First-principles data

compound & symmetry & functional & cell volume per atom [Å³ per atom] \\
\hline
Hg$_{2}$Sn & Fm$\bar{3}$m, no. 225 & r2SCAN+rVV10 & 27.6 \\